Compound & System & Functional & Remark & Result \\
\hline
O-site C near the a-Al$_2$O$_3$/a-InGaZnO$_4$ interface & 1.2 Å into the a-InGaZnO$_4$ from interface 1 & HISS & one site in one model; shallow levels aren't counted; includes a wider rearrangement of the stack & stable charge across the gap of amorphous InGaZnO4 4 e \\
H$_3$PO$_4$-assisted hydrolysis of the Si–O bond in Si(CH$_3$)$_2$(OH)-OSiH$_3$ (a low-k organosilicate cluster model) in aqueous solution & microsolvated by 3 extra waters, 1 mol/L etchant, associative route & r2SCAN-D4/SMD//B3LYP-D4 & this method missed its lab check & Gibbs energy barrier at 25 °C (largest rise from the reactants or any minimum reached first) 94.6 kJ/mol; log10 of the Eyring rate per bond in s⁻¹ (25 °C, 1 mol/L of etchant) -3.8 \\
reaction RuCl2(CO)3(g) + H2(g) → Ru(s) + 3 CO(g) + 2 HCl(g) & - & ωB97M(2) with measured sublimation enthalpies & the same calculation in ωB97M-V missed its lab check & reaction enthalpy at 298 K 1.29 eV \\
bare W(100) & one impact of a neutral 15 eV He atom, incident along the normal, on a line that passes 1.27 Å from W at the top and 1.01 Å from W 1.5 Å below the top, slab at 0 K, depths below the host's highest atom, negative above it & r2SCAN molecular dynamics & one trajectory, not a mean & gain in potential energy (at 17.3 fs) 13.43 eV; gain in potential energy (at 23.8 fs) 2.30 eV; gain in potential energy (at 29.1 fs) 0.53 eV; gain in potential energy (at 31.6 fs) 0.34 eV; gain in potential energy (at 36.7 fs) 0.37 eV; gain in potential energy (at 81.7 fs) 0.84 eV \\
Hf$_{0.5}$Zr$_{0.5}$O$_2$:Ca (Pca2₁, 3.12% cation-site substitution, 1.56% of O sites vacant for charge balance) & in-plane cell vectors of the polar phase's (111) plane scaled by 0% biaxial strain, own orientation of lowest energy, one special quasi-random Zr$_{16}$Hf$_{15}$CaO$_{63}$ cell & r2SCAN+rVV10 & - & effective coordination number of O 3.4; mean bond length of O 2.137 Å \\
gaseous TeCl(NEtMe)⁺ & doublet, cation of: chloro(ethylmethylamido)tellurium & ωB97X-D3(BJ) & the ion is at best metastable & zero-point energy 3.049 eV \\
layered hexagonal (held flat) AlN with Mg on 8.33% of the cation sites and O on 8.33% of the anion sites & stress-free, one quasi-random Al44Mg4N44O4 cell & HSE06 on r2SCAN+rVV10 geometries & not checked against measurements & highest filled level relative to the wurtzite phase's (aligned at the anions) 0.96 eV; lowest empty level relative to the wurtzite phase's (aligned at the anions) 0.35 eV \\
gas-phase dissociative electron attachment e⁻ + BMe2(CH2tBu) → BMe(CH2tBu)⁻ + CH3 & - & ωB97M-V//ωB97X-D3(BJ) & not checked against measurements & thermochemical threshold energy at 0 K 4.15 eV \\
H-free amorphous silicon oxycarbide (9% C) with one extra Na atom & ε$_F$ = E$_g$/2, referenced to the VBM & r2SCAN+rVV10 on r2SCAN geometries & not checked against measurements; the glass is a bond-switching model & most stable charge state 1 e \\
In-Ga-Zn oxide (amorphous, 5:1:3 metal atomic ratio) & In atom (bonded to 6 O at 2.07 to 2.41 Å), quenched structure 4, no defects & r2SCAN with semicore states & such values missed their lab check, which had only other elements; a learned potential made the glass & quadrupole coupling C_Q of ¹¹⁵In -180 MHz \\
corundum (Al$_2$O$_3$) & C–Si complex (C$_\text{O}$–Si$_\text{Al}$), charge -1, atom: C with 1 Si at 1.72 Å and 3 Al at 1.86 to 1.93 Å, part of the defect & r2SCAN ΔSCF & such values missed their lab check & initial-state part of the C 1s shift (relative to C on Al's site at charge +1) -12.45 eV \\
Br$_2$/NiAl(110) adsorption system with a bare substrate & coverage 1.08 per nm², reacted: split into 2 × Br (on Al and Ni), 1 Br-Br bond opened & r2SCAN+rVV10 & - & nonlocal dispersion term of the adsorption energy -0.34 eV \\
free pair of neutral strontium and ruthenium atoms & state: lowest found, energy reference: free atoms & scalar-relativistic ωB97M-V & not checked against measurements & interaction energy (1.4 Å apart) 26.15 eV; interaction energy (1.5 Å apart) 15.25 eV; interaction energy (1.6 Å apart) 8.461 eV; interaction energy (1.8 Å apart) 2.056 eV; interaction energy (2 Å apart) 0.076 eV; interaction energy (2.2 Å apart) -0.569 eV \\
pristine Co(0001) & reaction BuSH → SBu* + H* (by S-H scission; BuSH = butanethiol), surface cell area 0.84 nm² & optB88-vdW//r2SCAN+rVV10 & r2SCAN+rVV10 missed its lab check on barriers & activation barrier (from the adsorbed state) 0.28 eV; transition-state energy (relative to the separated reactants) -1.13 eV \\
wurtzite AlN alloyed with Ca and Zr at 8.33% and 8.33% of the cation sites, respectively & (0001) film, equibiaxial strain -1%, one SQS realization, cell contents Al$_{40}$Ca$_4$Zr$_4$N$_{48}$ & r²SCAN & the same calculation in r2SCAN+rVV10 missed its lab check & electromechanical coupling kt² 6.4 % \\
Ge DB (back bonds: 2 Ge, 1 O) + F near the HfO$_2$/Ge(001) interface & depth 0.3 Å in the Ge, lower (001) face against HfO$_2$, interface 2 & r²SCAN & one site in one model; shallow levels aren't counted; a lower structure may be missing & stable charge across the gap of Ge 0.00 e \\
amorphous HfO$_2$ with 6.7 F per nm², with adsorbed SiH$_4$ & 0.84 intact molecules per nm² & rev-vdW-DF2//r2SCAN+rVV10 & not checked against measurements; one small patch, and a learned potential made the glass; the surface is metastable, as it has a lower form & adsorption energy (negative if bound) -0.39 eV \\
an isolated pair of neutral Zn and I atoms & lowest electronic state found, relative to the separate atoms & scalar-relativistic ωB97M-V & not checked against measurements & interaction energy (0.3 Å apart) 9601.4 eV; interaction energy (0.35 Å apart) 6463.1 eV; interaction energy (0.4 Å apart) 4554.6 eV; interaction energy (0.45 Å apart) 3221.5 eV; interaction energy (0.5 Å apart) 2301.8 eV; interaction energy (0.6 Å apart) 1269.0 eV \\
anatase cell of 8 TiO$_2$ units with 1 Zn and 1 W occupying Ti positions & stress-free P$\bar{4}$2m cell, most stable atomic arrangement found & r2SCAN+rVV10 & not checked against measurements & share of O in the valence band edge 0.96; share of Ti in the conduction band edge 0.98 \\
monoclinic (P21/c) HfO2 with Pb on 6.25% of the cation sites and compensating vacancies on 3.12% of the O sites & stress-free, one quasi-random Hf30Pb2O62 cell & r²SCAN & not checked against measurements & mean optical permittivity 4.69 \\
Cu native-oxide surrogate, Cu$_2$O(100) with 5.6 bridging OH per square nanometer & reaction O-H* + Ru(tmm)(CO)3 → O-Ru(CO)3(tmm·H)* (Ru(tmm)(CO)3 = tricarbonyl(trimethylenemethane)ruthenium) at a full inhibitor layer of acetic acid (bound by AcOH + OH* → C2H3O2* + H2O; 5.6 per nm²), less one molecule per cell,, 1.43 nm² supercell, gas pressure 10 Pa & transition-state theory on HSE06-D3(BJ)//r2SCAN+rVV10 & not checked against measurements; other bonds change too; the product can fall back, so it assumes a further step that takes 1 s; with estimated vibrations & log10 of the net rate per site in s⁻¹, ignoring competing reactions (150 °C) -26.2; log10 of the net rate per site in s⁻¹, ignoring competing reactions (250 °C) -23.9; log10 of the net rate per site in s⁻¹, ignoring competing reactions (350 °C) -22.2 \\
amorphous Ga-Zn oxide (Ga:Zn = 1:2) & O atom (bonded to 1 Ga and 2 Zn; 3.28 Å from the defect) at interstitial H (charge +1; as a hydroxyl; nearest metals Zn at 2.3 Å, Ga at 2.4 Å, Ga at 2.8 Å, Zn at 3.0 Å and Zn at 3.1 Å) & HSE06 on r2SCAN geometries & such values missed their lab check; a learned potential made the glass; includes a lasting rearrangement of the glass & quadrupole coupling C_Q of ¹⁷O 5.43 MHz \\
Pmmn Cu3Al(100) with one adsorbed F atom per cell & 92 Å² surface cell, with the a axis shorter than b & PBEsol + Boltzmann transport & the same calculation in r2SCAN missed its lab check on pure metals & diffuseness 1 - p of electron scattering (share of drift momentum lost, 0 if specular) 0.240; added resistivity times thickness per surface of a thick film (averaged over current directions) 3.87 μΩ cm nm; added resistivity times thickness per surface of a thick film (current along [001]) 3.64 μΩ cm nm; added resistivity times thickness per surface of a thick film (current along [010]) 4.10 μΩ cm nm; diffuse-scattering cross-section per defect 12.8 Å²; rise in resistivity times thickness over the clean surface's, scaled to one defect per nm² 2.07 μΩ cm nm \\
low-density a-InGaZnO$_4$ (ρ = 4.75 g/cm³) & O atom (bonded to 1 In and 2 Ga; 3.24 Å from the defect) at an O vacancy (charge 0; the missing O was bonded to 1 In and 1 Ga; nearest metals In at 1.6 Å, Ga at 1.6 Å, In at 3.2 Å, Zn at 3.6 Å and Ga at 3.8 Å) & HSE06 on r2SCAN geometries & such values missed their lab check; a learned potential made the glass & quadrupole coupling C_Q of ¹⁷O 5.55 MHz \\
the reaction Al(CH3CH(CH2)CH3)(Cp)* → Al(Cp)* + CH3CH(CH2)CH3* on Al/Rh-terminated RhAl(110) & - & RPBE//rev-vdW-DF2 & - & activation barrier from the adsorbed reactant 0.86 eV \\
gas-phase dissociative electron attachment e⁻ + AlMe2(NEtMe) → AlMe(NEtMe) + CH3⁻ & - & CCSD(T)//ωB97X-D3(BJ) & not checked against measurements & thermochemical threshold energy at 0 K 3.52 eV \\
clean TiN(100) versus amorphous Al$_2$O$_3$ with a surface OH density of 7.2 per nm² & initial uptake of tricarbonyl(cycloheptatriene)molybdenum after the inhibitor acetic acid (100 Pa; a layer with a one-molecule gap in each cell wherever it stays), partial pressure of the precursor: 10 Pa & transition-state theory on r2SCAN+rVV10 (no better than guessing on published processes) & this method missed its lab check on sticking probabilities; first steps on ideal surfaces, not a film's selectivity; one patch of a glass that a learned potential made; the limits are for a further step that takes 1 s or no time; the slab has a lower form; this approach missed its lab check on selectivity; uptake on Al2O3 is rough; uptake on TiN(100) is rough & lower limit of log10 of the uptake rate on TiN(100) over that on Al2O3 (150 °C) 1.8; lower limit of log10 of the uptake rate on TiN(100) over that on Al2O3 (250 °C) -1.1; lower limit of log10 of the uptake rate on TiN(100) over that on Al2O3 (350 °C) -2.2; upper limit of log10 of the uptake rate on TiN(100) over that on Al2O3 (150 °C) 12.9; upper limit of log10 of the uptake rate on TiN(100) over that on Al2O3 (250 °C) 10.2; upper limit of log10 of the uptake rate on TiN(100) over that on Al2O3 (350 °C) 8.4 \\
gas-phase reaction RuCp2 → RuCp + Cp & - & CCSD(T)//PBE0-D3(BJ) & not checked against measurements & bond dissociation enthalpy at 298 K 612.6 kJ/mol \\
5-layer stack of BN in Ab Ca Bc Cb Bc stacking & site order: bottom to top, uppercase = anion & optB86b-vdW & not checked against measurements & mean electrostatic potential at layer 2's atoms minus layer 1's (from the bottom) -117.8 mV; mean electrostatic potential at layer 3's atoms minus layer 2's (from the bottom) -141.3 mV; mean electrostatic potential at layer 4's atoms minus layer 3's (from the bottom) -3.3 mV; mean electrostatic potential at layer 5's atoms minus layer 4's (from the bottom) -23.8 mV \\
amorphous In-Zn-O with In:Zn = 1:1 & Zn atom (bonded to 4 O; 2.87 Å from the defect) at an O vacancy (charge +2; the missing O was bonded to 2 In and 1 Zn; nearest metals In at 2.1 Å, Zn at 2.2 Å, In at 2.3 Å, Zn at 2.9 Å and In at 2.9 Å) & r²SCAN & such values missed their lab check; a learned potential made the glass & quadrupole coupling C_Q of ⁶⁷Zn 17.3 MHz; field-gradient asymmetry η 0.11 \\
gaseous [LiCl]2 & name: lithium chloride dimer & B2GP-PLYP-D3(BJ)//ωB97X-D3(BJ) & not checked against measurements; the ion is at best metastable & adiabatic electron affinity (the anion is rearranged) 0.12 eV; anion vertical detachment energy (the anion is rearranged) 1.40 eV \\
gas-phase reaction of Rh(CH$_2$CHCH$_2$)(CO)$_2$ with H$_2$O giving the oxidative-addition product RhH(CH$_2$CHCH$_2$)(OH)(CO)$_2$ & - & ωB97M-V//ωB97X-D3(BJ) & this method missed its lab check on activation energies & activation enthalpy at 298 K (from separated reactants, singlet path) 175.9 kJ/mol \\